formula, space group, system, method, remark, axial hyperfine parameter b of ⁹¹Zr (defined by A∥ = a + 2b) [MHz]
HfZrO₄ (HZO), Pc, "Si_{Hf}-C_{O} pair, polar orthorhombic phase, Hf and Zr in alternate (001) planes, charge +1, spin 1/2, on the O site with 2 Hf and 1 Zr at a mean 2.11 Å, about C1 symmetry, nucleus: Zr with 7 O at 2.09 to 2.26 Å, 3.12 Å from the atom with the most spin", r2SCAN on HSE06 geometries, the isotropic part lacks core polarization; in a test radical the isotropic part was over 25% off the all-electron value, -1.60
monoclinic zirconia, -, "Sr_{Zr}-F_{O} pair, charge 0, spin 1/2, on the O site with 3 Zr at a mean 2.09 Å, about C1 symmetry, nucleus: Zr with 7 O at 2.05 to 2.25 Å, 3.12 Å from the atom with the most spin", PBEsol on HSE06 geometries, this charge is never the stable one; the isotropic part lacks core polarization, 0.14
monoclinic hafnium oxide, P2₁/c, "Zr_{Hf}-Zr_{Hf} pair, charge -1, spin 1/2, about C1 symmetry, nucleus: Zr with 7 O at 2.09 to 2.30 Å, part of the defect and with the most spin", HSE06, "hardly checked against measurements for such a metal; the orbital term is left out, and may be large; the isotropic part lacks core polarization", -10.5